Simulation summary

1. Ca2Ni3CuSi4 (space group P-4m2): DFT (r2SCAN) formation enthalpy -0.57 eV atom⁻¹
2. BaAg4Ge2 (space group Cmmm): DFT (r2SCAN) formation enthalpy -0.22 eV atom⁻¹
3. KCaPrBr6 (space group P-31c): r2SCAN+rVV10 formation enthalpy -2.15 eV atom⁻¹
4. SrSn2Se4 (space group Cmcm): r2SCAN+rVV10 formation enthalpy -0.96 eV atom⁻¹
5. K3Cu2MnCl9 (space group P-3m1): r2SCAN+U formation enthalpy -1.50 eV atom⁻¹
6. C2H10CdCl4N2 (space group P21/c): r2SCAN+rVV10 formation enthalpy -0.65 eV atom⁻¹
7. NbCuGa (space group Amm2): DFT (r2SCAN) formation enthalpy -0.27 eV atom⁻¹
8. V12MoSn3 (space group Pmmm): DFT (r2SCAN) formation enthalpy -0.09 eV atom⁻¹